{"compound": "TaW5Li4", "space_group": "Cmmm", "method": "MACE-MPA-0 (machine-learned potential)", "atomic volume [Å^3/atom]": 16}
{"compound": "Pb5GeSn4", "space_group": "I-4m2", "system": "at 4 GPa", "method": "OFR2", "atomic volume [Å^3/atom]": 33}